Ti3ON (space group #161) was studied in anisotropic Eliashberg theory in r2SCAN, where its anisotropic Migdal–Eliashberg critical temperature T_c (r²SCAN, SOC-corrected where applicable) equals 8.1 K.
A (210) slab of In7Te (space group #225) was studied in r2SCAN+rVV10, where its γ_surf equals 0.44 J/m2.